Ga1 Na1 S1 Se1 [I212121] by SevenNet-0 (machine-learned potential) -> compression modulus 29 GPa
C2 In1 Nb4 P1 [P-6m2] by PBEsol -> compression modulus 193 GPa